α-cristobalite SiO2(101) with 4.9 F per nm², etch step (*O)2SiF2 + F(g) → (*O)SiF3 + *O• (F• breaking the Si-O back bond, from the Si side; once the site has reacted with 1 HF), 1.63 nm² cell by r2SCAN+rVV10 (remark: not checked against measurements; a structure isn't fully relaxed) -> adsorption energy before reaction (negative if bound) -0.37 eV
(0001) LaF3, ligand transfer F* + CF3COOH → CF3COO* + HF, which hands CF3COO to a top La atom (originally bonded to 9 F), 1.33 nm^2 surface supercell by r2SCAN+rVV10 (remark: not checked against measurements) -> adsorption energy before reaction (negative if bound) -1.15 eV, reaction energy (from the separated reactants to the separated products) -0.27 eV, reaction energy (from the separated reactants to the adsorbed products, before desorption) -0.99 eV, desorption energy of the gaseous product 0.72 eV
a-Si3N4 surface model with 4.3 NH2 sites and 4.3 NH sites per nm², etch step (*N)SiF3 + H2O(g) → *NH + SiF3(OH)(g) (H2O breaking the last Si-N back bond; once the site has reacted with 2 HF), initial coordination shell of the reacting Si: 3 F at 1.58, 1.58 and 1.58 Å plus 1 N at 1.67 Å, scissile bond 1.67 Å, supercell area 1.16 nm² by RPBE//r2SCAN+rVV10 (remark: not checked against measurements; one patch of a glass that a learned potential made; one site of one small amorphous model; the surface is metastable, as it has a lower form) -> adsorption energy before reaction (negative if bound) -0.03 eV
α-Al2O3(0001) hydroxylated to 15.3 bridging OH/nm², reaction O-H* + Sn(OMe)4 → O-Sn(OMe)3* + MeOH (first ligand exchange), slab area 1.37 nm² per cell by r2SCAN+rVV10 (remark: not checked against measurements) -> adsorption energy before reaction (negative if bound) -2.10 eV, reaction energy (from the separated reactants to the separated products) -1.30 eV, reaction energy (from the separated reactants to the separated products, at the best site found) -1.97 eV, reaction energy (from the separated reactants to the adsorbed products, before desorption) -2.10 eV, desorption energy of the gaseous product 0.80 eV
amorphous HfOF2, ligand transfer F* + BCl3 → Cl* + BFCl2, which hands Cl to a top Hf atom (originally bonded to 6 F), 1.39 nm² cell by r2SCAN+rVV10 (remark: not checked against measurements; one site of one small amorphous model) -> adsorption energy before reaction (negative if bound) -0.69 eV, reaction energy (from the separated reactants to the separated products) -0.34 eV, reaction energy (from the separated reactants to the adsorbed products, before desorption) -0.70 eV, desorption energy of the gaseous product 0.36 eV
otherwise bare AlN(10-10), reaction Al(CH3)3(g) + NH2* → NH(Al(CH3)2)* + CH4(g) (exchange with a surface group; the two bonds swap partners) at a surface Al atom, H adsorbed on a neighbouring N atom, 1.23 nm² slab cell by HSE06-D3(BJ)//r2SCAN+rVV10 (remark: not checked against measurements) -> adsorption energy before reaction (negative if bound) -2.55 eV, reaction energy (from the separated reactants to the separated products) -2.71 eV, reaction energy (from the separated reactants to the adsorbed products, before desorption) -3.07 eV, desorption energy of the gaseous product 0.36 eV
Si(100)-(2×1), with one F on each dimer atom, etch step (*Si)CF3 + F(g) → *Si• + CF4(g) (F• breaking the last C-Si back bond, from the C side; once the site has reacted with 2 F2; C in place of the reacting Si atom), 1.18 nm² cell by r2SCAN+rVV10 (remark: not checked against measurements) -> adsorption energy before reaction (negative if bound) -0.19 eV, reaction energy (from the separated reactants to the separated products) -3.17 eV
clean GaSb(110) surface, reaction CCl4(g) → CCl3* + Cl* (dissociative adsorption; CCl3 goes to the Sb atom and Cl to the Ga atom) at two bonded surface atoms (bare Ga and bare Sb), periodic surface cell, 1.58 nm² by rev-vdW-DF2//r2SCAN+rVV10 (remark: not checked against measurements) -> adsorption energy before reaction (negative if bound) -0.36 eV, reaction energy (from the separated reactants to the product) -1.88 eV
H-terminated Ge(100)-(2×1) (one H per dimer atom), etch step (*Ge)2(*GeH)GeH + HBr(g) → (*Ge)(*GeH)GeHBr + *GeH (HBr breaking the Ge-Ge back bond), supercell cross-section 1.28 nm² by HSE06-D3(BJ)//r2SCAN+rVV10 (remark: not checked against measurements) -> adsorption energy before reaction (negative if bound) -0.29 eV, reaction energy (from the separated reactants to the product) -0.04 eV
(110)-oriented GaP with a clean surface, etch step CH3Cl(g) → CH3 (on 1 P) + Cl (on 1 Ga) (CH3Cl breaking its C-Cl bond), 1.25 nm^2 surface supercell by ωB97M-V//r2SCAN+rVV10 (remark: not checked against measurements) -> adsorption energy before reaction (negative if bound) -0.60 eV, reaction energy (from the separated reactants to the product) -1.80 eV
amorphous HfO2 with 6.7 OH per nm², reaction O-H* + TaCl5 → O-TaCl4* + HCl (first ligand exchange), 1.19 nm² cell by r2SCAN+rVV10 (remark: not checked against measurements; one patch of a glass that a learned potential made; other bonds change too) -> adsorption energy before reaction (negative if bound) -2.39 eV
H/Si0.5Ge0.5(100)-(2×1) with 1 H on every dimer atom, reaction Si-H* + Ti(NMe2)4 → Si-Ti(NMe2)3* + HNMe2 (ligand exchange on a hydrogen-ended surface), periodic surface cell, 1.22 nm² by ωB97M-V//r2SCAN+rVV10 (remark: not checked against measurements; one random arrangement of the alloy) -> adsorption energy before reaction (negative if bound) -0.76 eV, reaction energy (from the separated reactants to the separated products) -0.21 eV, reaction energy (from the separated reactants to the adsorbed products, before desorption) -0.30 eV, desorption energy of the gaseous product 0.09 eV